Simulation summary

AlBN2 [Cm]
functional: LDA
computed min. direct gap: 3.425 eV

SnNi6As [P4/mmm, no. 123]
functional: PBEsol
frequency of the lowest Γ-point optical mode (negative values denote imaginary frequencies): 114.4 cm^-1
basal-plane ρ_e-ph at 300 K: 26.00 μΩ-cm
phonon-induced electrical resistivity in the c direction at 300 K: 40.20 μΩ-cm
EPC constant λ: 0.210
electronic mean free path ℓ at 300 K: 6.339 nm

Ti2N2S [I4/mmm, no. 139]
functional: PET-OMAD-S (machine-learned potential)
G_H: 33.54 GPa
VRH Young's modulus: 93.11 GPa
C11: 177.0 GPa
C12: 132.6 GPa
C13: 104.6 GPa
C33: 211.4 GPa

CuW [Pmmn, no. 59]
functional: PBEsol
volume per atom: 14 Å^3/atom

CoO (cobalt(II) oxide) [P42/mmc, no. 131]
functional: r2SCAN
remark: doubtful: it relaxed to a cell whose proportions differ from the given one's by over 8%
frequency of the lowest Γ-point optical mode (negative values denote imaginary frequencies): 175.2 cm^-1

AgSr2Ba2 [P4/mmm, no. 123]
functional: PET-OMat-S (machine-learned potential)
E_f: -0.1 eV per atom

ZnBeHgTe3 [P3m1, no. 156]
functional: HSE06
computed min. direct gap: 1.437 eV
harmonic mean of the directional hole effective masses: 0.252 m_0

SnNbTi2 [Fm-3m, no. 225]
functional: PET-OMat-S (machine-learned potential)
G_H: 40.12 GPa
VRH Young's modulus: 109.2 GPa
C11: 168.1 GPa
C12: 112.9 GPa
C44: 51.51 GPa
Poisson's ratio (Voigt–Reuss–Hill average): 0.361